{"formula": "Pt1 Sn4 Sr1", "sg": "Cmcm, #63", "xc": "DFT-r2SCAN", "mean Bader effective charge QB of Sr [e]": 1.37, "mean Bader effective charge QB of Pt [e]": -1.33, "mean Bader effective charge QB of Sn [e]": -0.01}
{"formula": "double perovskite La₂CoTiO₆", "xc": "r2SCAN+U", "mean Bader effective charge QB of La [e]": 2.15, "mean Bader effective charge QB of Co [e]": 1.40, "mean Bader effective charge QB of Ti [e]": 2.34, "mean Bader effective charge QB of O [e]": -1.34}
{"formula": "Cu1 S3 Ta1", "sg": "P2₁/m, #11", "xc": "r2SCAN+rVV10", "mean Bader effective charge QB of Cu [e]": 0.54, "mean Bader effective charge QB of Ta [e]": 2.08, "mean Bader effective charge QB of S [e]": -0.87}
{"formula": "La3 Pt4", "sg": "R3̄, #148", "xc": "DFT-r2SCAN", "mean Bader effective charge QB of La [e]": 1.59, "mean Bader effective charge QB of Pt [e]": -1.19}
{"formula": "Co3 Pt7", "sg": "C2/m, #12", "xc": "DFT-r2SCAN", "mean Bader effective charge QB of Co [e]": 0.70, "mean Bader effective charge QB of Pt [e]": -0.30}
{"formula": "Ga1 Mn1 Pt2", "sg": "P4/mmm, #123", "xc": "DFT-r2SCAN", "mean Bader effective charge QB of Pt [e]": -0.87, "mean Bader effective charge QB of Mn [e]": 1.01, "mean Bader effective charge QB of Ga [e]": 0.73}
{"formula": "Ni2 Pd1 Se4", "sg": "Fd3̄m, #227", "xc": "DFT-r2SCAN", "mean Bader effective charge QB of Ni [e]": 0.50, "mean Bader effective charge QB of Pd [e]": 0.11, "mean Bader effective charge QB of Se [e]": -0.28}
{"formula": "BaCu3Ti4O12", "sg": "Im-3", "xc": "r2SCAN+U", "mean Bader effective charge QB of Ba [e]": 1.51, "mean Bader effective charge QB of Cu [e]": 1.23, "mean Bader effective charge QB of Ti [e]": 2.39, "mean Bader effective charge QB of O [e]": -1.23}
{"formula": "Ba6 Cr2 Na2 O17 Ru2", "sg": "P6₃/mmc, #194", "xc": "DFT-r2SCAN", "mean Bader effective charge QB of Na [e]": 0.88, "mean Bader effective charge QB of Ba [e]": 1.62, "mean Bader effective charge QB of Cr [e]": 2.05, "mean Bader effective charge QB of Ru [e]": 2.01, "mean Bader effective charge QB of O [e]": -1.15}
{"formula": "As2 P3 Sc6 Te1", "sg": "C2/m, #12", "xc": "DFT-r2SCAN", "mean Bader effective charge QB of Sc [e]": 1.68, "mean Bader effective charge QB of As [e]": -1.69, "mean Bader effective charge QB of P [e]": -1.81, "mean Bader effective charge QB of Te [e]": -1.26}
{"formula": "As2 Co1 Mg2 Rh1", "sg": "Ibam, #72", "xc": "DFT-r2SCAN", "mean Bader effective charge QB of Mg [e]": 1.62, "mean Bader effective charge QB of Co [e]": -0.07, "mean Bader effective charge QB of Rh [e]": -0.81, "mean Bader effective charge QB of As [e]": -1.18}
{"formula": "Cu1 Ge1 Hf1", "sg": "Pnma, #62", "xc": "DFT-r2SCAN", "mean Bader effective charge QB of Hf [e]": 1.49, "mean Bader effective charge QB of Cu [e]": -0.41, "mean Bader effective charge QB of Ge [e]": -1.08}
{"formula": "C₉H₁₈N₄O₆", "sg": "P1, #1", "xc": "r2SCAN+rVV10", "mean Bader effective charge QB of C [e]": 0.85, "mean Bader effective charge QB of H [e]": 0.29, "mean Bader effective charge QB of O [e]": -1.27, "mean Bader effective charge QB of N [e]": -1.29}
{"formula": "Hg3 Ir1 K2 O6", "sg": "C2/m, #12", "xc": "DFT-r2SCAN", "mean Bader effective charge QB of K [e]": 0.84, "mean Bader effective charge QB of Hg [e]": 0.78, "mean Bader effective charge QB of Ir [e]": 1.94, "mean Bader effective charge QB of O [e]": -0.99}
{"formula": "Ti5Pt", "sg": "Cmmm", "xc": "DFT-r2SCAN", "mean Bader effective charge QB of Ti [e]": 0.49, "mean Bader effective charge QB of Pt [e]": -2.44}
{"formula": "Cu3 S3 Sb1", "sg": "P2₁2₁2₁, #19", "xc": "DFT-r2SCAN", "mean Bader effective charge QB of Cu [e]": 0.48, "mean Bader effective charge QB of Sb [e]": 1.17, "mean Bader effective charge QB of S [e]": -0.87}